crystal	space group	system	theory	remark	result	measured
cubic CsPbBr3	Pm-3m	-	PBEsol0	-	theoretical VBM–CBM gap 2.99 eV	-
ordered Mg0.5Zn0.5O	P4mm	-	MACE-MPA-0 (machine-learned potential)	-	formation energy from the elements -2.14 eV/atom	-
B4AsPN2	P-42m	-	PET-OMAD-S (machine-learned potential)	-	bulk modulus 211 GPa	-
Hf3Mo2N5	R-3m	-	PET-OMat-S (machine-learned potential)	-	bulk modulus 268 GPa	-
LiAgTa2O6	R3	(0001) biaxial strain, ε = -1%	PBE	-	strain energy per atom 1.849 meV per atom; mean in-plane stress (negative in compression) -2.136 GPa	-
tin telluride	P-6m2	-	r2SCAN	doubtful: it includes the strain energy of another functional's geometry	formation energy from the elements -0.10 eV/atom	SnTe (Fm-3m): formation enthalpy -14.5 kcal/mol (298 K)
VCr3Si4	R3	+1.6% biaxial strain in the (0001) plane	PW91	-	volume 12.7 Å^3/atom	-
TaWMo6	Pm	-0.5% biaxial strain in the (001) plane	PBEsol	-	volume 15.6 Å^3/atom	-